DFT results

compound; symmetry; system; functional; remark; result; measured
Sc2ZrAg3; P4/mmm; -; MACE-MPA-0 (machine-learned potential); -; bulk modulus K 77 GPa; -
WSnO4; Pnna; +1% biaxial strain in the (001) plane; HSE06 hybrid DFT; doubtful: two programs disagree under PBEsol; calculated smallest valence-to-conduction band gap at the same k-point 2.481 eV; unstrained WSnO4 (β (cubic), P213): band gap = 2.7 eV (direct, approximate)
InO4Sb; Cmcm, no. 63; -; HSE06 hybrid DFT; -; E_form -1.3 eV per atom; -
Cs4CuO2RbTe; P4/mmm, no. 123; -; r2SCAN meta-GGA; -; calculated smallest valence-to-conduction band gap at the same k-point 0.977 eV; -
CaIn2O4; Cmcm, no. 63; (100)-plane biaxial strain: +1.5%; r²SCANh; -; calculated energy band gap 3.1 eV; unstrained CaIn2O4 (Pnma): band gap = 3.2 eV (powder, approximate, RuO2-loaded photocatalyst)
ScYAuAg; F-43m; -; r2SCAN meta-GGA; -; bulk modulus K 93 GPa; -
Zr2Ti3Ir; R-3m; -; HSE06 hybrid DFT; doubtful: it includes the strain energy of another functional's geometry; E_form -0.5 eV per atom; -
BaO2; Cmcm, no. 63; -; GAM; doubtful: it relaxed to a cell whose proportions differ from the given one's by over 8%; static k value 9; BaO2 (I4/mmm): static permittivity = 10.7 (298 K, at 2 MHz)
CoPd5; P-62m, no. 189; -; EAM (force field); -; wavenumber of the lowest-lying optical phonon at the Brillouin zone centre (negative if imaginary) 91.95 cm⁻¹; -
Co2InY2; Immm, no. 71; -; HSE06 hybrid DFT; -; "density of states within about 0.4 eV of the Fermi energy 0.377 states/eV per atom; spin polarisation of the electronic states near the Fermi level -9.27 %; highest spin magnetic moment among all atomic sites 1.916 Bohr magnetons"; -
VFe4Pd; F-43m; -; r2SCAN meta-GGA; doubtful; E_form 0.0 eV per atom; -
BrOSr; C2/m, no. 12; with the lattice vectors of CaOBr; rVV10; without LO-TO splitting; top zone-centre optical mode 828 cm⁻¹; -
SrSnPbTe3; Imm2; -; DFT-LDA; -; electron effective mass m* 0.14 mₑ; -
Pd6SnTa; P4/mmm, no. 123; -; DFT (PBEsol); -; bulk modulus K 200 GPa; -
GeMgO8P2; C2/m, no. 12; uniaxial strain ε = +1% along [001]; r²SCAN-L; -; "E_strain 0.219 meV atom⁻¹; longitudinal stress in uniaxial tension (+) or compression (−) 1.159 GPa"; -
AlCuNi2; I4/mmm, no. 139; (001)-plane biaxial strain: +1%; HSE06 hybrid DFT; -; "density of states within about 0.2 eV of the Fermi energy 0.212 states/eV per atom; mean Fermi velocity ⟨vF⟩ 10.22 10⁵ m/s; E_strain 1.155 meV atom⁻¹; average in-plane stress (tensile positive) 1.359 GPa"; -
Pt5Cu; P4/mmm; on the lattice of Au5Cu; r2SCAN meta-GGA; -; "basal-plane resistivity due to electron-phonon scattering at 300 K 27.81 μΩ·cm; phonon-limited electrical resistivity ρc at 300 K 37.24 μΩ·cm; electron-phonon coupling strength λ 0.797; mean free path of electrons at 300 K 3.712 nm"; -
KSe; Immm, no. 71; -; DFT (PBEsol); -; calculated smallest valence-to-conduction band gap at the same k-point 1.214 eV; -
NbV4Zr; F-43m, no. 216; +1% [111] uniaxial strain, lateral dimensions fixed; r2SCAN meta-GGA; without LO-TO splitting; top zone-centre optical mode 278 cm⁻¹; -
CdF2H2O2Zn; Pm, no. 6; -; HSE06+BSE; -; RI at 589 nm (incl. excitons) 1.753; -
F2I2PdRb2; Pmm2, no. 25; -; DFT (PBEsol); -; atomic volume 30 Å³/atom; -
AlN8Sc6Y; Cmmm, no. 65; -; evGW0@r²SCAN; -; calculated energy band gap 1.1 eV; -
GeSSe; P-3m1, no. 164; -; optB88-vdW; without LO-TO splitting; top zone-centre optical mode 341 cm⁻¹; -
Zn4Se3Te; Pmm2; +3.6% shear strain between [100] and [001]; r²SCAN+rVV10; without LO-TO splitting; top zone-centre optical mode 240 cm⁻¹; -